First-principles data

1. W6C5 (C2/m): PET-OMAD-S (machine-learned potential) atomic volume 10.7 Å3/atom
2. CrMoW2C4 (Pmm2), biaxially strained by -1.5% in the (001) plane: PBEsol atomic volume 9.6 Å3/atom
3. GeSi2N4 (Pm), biaxially strained by -1% in the (100) plane: PBEsol atomic volume 11.0 Å3/atom
4. Cd3SeTe2 (P-6m2): PBEsol atomic volume 25.8 Å3/atom